DFT results

tsumoite (bismuth monotelluride), neutral bismuth vacancy (site 3 of 3), 36-atom cell, Bi-rich
functional: PBE+D3(BJ)
remark: doubtful
defect formation energy: 1.77 eV

Bi3SbTe6, neutral Te-on-Bi antisite (site 1 of 3) in a sheet, 20-atom cell, from the pure elements
functional: PET-OMat-S (machine-learned potential)
defect formation energy: 1.08 eV

In₂GaAlO₆ (P6̄m2), neutral indium vacancy, 30-atom cell, from the pure elements
functional: SevenNet-0 (machine-learned potential)
defect formation energy: 7.75 eV

rock-salt zirconium(IV) carbide, neutral zirconium vacancy, 32-atom cell, C-rich
functional: RPBE
remark: doubtful: it includes the strain energy of another functional's geometry
defect formation energy: 6.89 eV

Hf₃NbO₈ (Pmm2), neutral interstitial hafnium, 24-atom cell, from the pure elements
functional: GGA-PBE
remark: doubtful
defect formation energy: 3.21 eV

ordered In₀.₅Al₀.₅P (P3m1), neutral indium vacancy (site 1 of 2), 32-atom cell, from the pure elements
functional: PET-OMat-S (machine-learned potential)
defect formation energy: 3.81 eV

CSi3 (P3m1), neutral C vacancy (site 2 of 2), under -0.5% of biaxial strain in the (0001) plane, 32-atom cell, Si-rich
functional: r²SCAN
remark: doubtful: it includes the strain energy of another functional's geometry
defect formation energy: 0.42 eV

V₆PtSi (Pm3̄), neutral silicon vacancy, 32-atom cell, from the pure elements
functional: GGA-PBE
defect formation energy: 4.21 eV

Ti₂TaNbC₄ (P2/m), neutral niobium vacancy, 32-atom cell, from the pure elements
functional: PET-OMAD-S (machine-learned potential)
defect formation energy: 6.46 eV

CaIn2As2 (P63/mmc), neutral In-on-Ca antisite, 30-atom cell, from the pure elements
functional: AM05
remark: doubtful: it includes the strain energy of another functional's geometry
defect formation energy: 2.76 eV

HfSiC2 (R3m), neutral Si vacancy, 28-atom cell, from the pure elements
functional: r²SCAN
remark: doubtful
defect formation energy: 6.76 eV

Sc₃In₂AlN₆ (Cm), neutral nitrogen vacancy (next to 4 In and 2 Sc), 36-atom cell, from the pure elements
functional: GGA-PBEsol
defect formation energy: 2.14 eV

LiMg14Zr (Amm2), neutral Mg vacancy (site 1 of 7), 32-atom cell, from the pure elements
functional: PET-OMat-S (machine-learned potential)
defect formation energy: 0.79 eV

Ge₄Si₃ (R3m), neutral germanium vacancy (site 6 of 8), 42-atom cell, Ge-rich
functional: SevenNet-0 (machine-learned potential)
defect formation energy: 1.35 eV

rutile-type zirconium oxide (P4₂/mnm), neutral interstitial oxygen, 24-atom cell, O-rich
functional: MACE-MPA-0 (machine-learned potential)
defect formation energy: 1.30 eV

LiAlCo₄Se₈ (F4̄3m), neutral lithium-on-cobalt antisite, 28-atom cell, from the pure elements
functional: r²SCAN
defect formation energy: 0.16 eV